[r2SCAN] elemental ruthenium (Ru) in P6_3/mmc, ordered alloy with vanadium at a site fraction x = 1/16 on the ruthenium sublattice, Ru15V (P-6m2), uncharged cell, stretched in the [0001] direction with all other strains free to relax: E_strain at tensile strain ε = 10.5% = 210.2 meV atom⁻¹, E_strain at tensile strain ε = 11.1% = 229.5 meV atom⁻¹, E_strain at tensile strain ε = 12.5% = 277.4 meV atom⁻¹, E_strain at tensile strain ε = 15% = 356.9 meV atom⁻¹